DFT results

| Compound | System | Theory | Remark | ¹³⁹La isotropic hyperfine coupling constant [MHz] | Anisotropic ¹³⁹La hyperfine coupling constant b (A∥ = a + 2b) [MHz] |
|---|---|---|---|---|---|
| hexagonal La2O3 | Al_La–O_i center, charge +1, spin 1/2, about C1 symmetry, nucleus: La with 7 O at 2.34 to 2.82 Å, 5.02 Å from the atom with the most spin | HSE06 | the isotropic part lacks core polarization | 9.95 | 1.65 |